Calculated properties

r2SCAN predicts that Ba$_4$InNbO$_8$(111) surface (space group Cmmm, no. 65) (O-terminated, with 2 Ba beneath) has a γ$_{surf}$ of 0.87 J/m².
r²SCAN+U predicts that the (101) surface of Ca2MnO4 (space group I4/mmm) (ending in half a plane of O over Ca) has a γ$_{surf}$ of 1.40 J/m².